crystal	case	functional	remark	Sn 3d5/2 CLS relative to the substrate component [eV]
bare r-SnO2(110) (rutile phase)	surface Sn atom (bonded to 5 O, and to F of the adsorbate; 1.5 Å below the adsorbate-free surface's top heavy atom) beside reacted MoF6 (split into F5Mo (on O and Sn) and F (on Sn)), adsorption density 0.78 nm⁻²	HSE06 ΔSCF on r2SCAN+rVV10 geometries	its lab check passed, but had no case like this; other products may be lower; less sure, as electrons probably drifted into a level that the hole pulls down	0.70